Calculated properties

monoclinic O48Pb8SiTi15 (Cm)
functional: B3LYP
computed electronic band gap: 2.44 eV

orthorhombic As3LaZn3 (Pnma)
functional: r2SCANh
net spin moment: 0.00 Bohr magnetons per atom

corundum-type Mg4Nb2O9
functional: r2SCAN meta-GGA
crystal elongation from the Wulff construction: 1
flatness of the equilibrium crystal shape: 1.13
largest {hkl} Wulff area fraction: 36 %
Wulff-averaged surface energy: 1.28 J/m²
ΔE_f (5 nm particle): -2.891 eV atom⁻¹
equilibrium morphology sphericity: 0.94

monoclinic Cu2In5Ti4 (P2/m)
functional: r2SCAN meta-GGA
density ρ: 7.35 g/cm3
formation energy ΔE_cp relative to the most competing phases: 41 meV/atom
cohesive energy per atom: 3.70 eV atom⁻¹
D(E_F): 0.41 per eV per atom